First-principles data

[DFT (LDA)] Au₃Sn₂Bi (space group P2₁/m), (0 1 0)-oriented surface, 8.4-Å-thick slab (remark: doubtful: it includes the strain energy of another functional's geometry): surface formation energy = 0.77 J/m^2